Computed values

Fe3IrP8 [P2/m] by DFT-r2SCAN -> mean Bader basin volume (Fe) 9.6 Å³, mean Bader basin volume (Ir) 15.6 Å³, mean Bader basin volume (P) 14.3 Å³
cesium zinc oxide (Cs4ZnO3) [No. 14] by r2SCAN+rVV10 -> gap slope with pressure 177 meV/GPa, computed gap slope with log volume -4.89 eV, computed least direct gap slope with log volume -5.17 eV, hydrostatic bulk modulus 27.6 GPa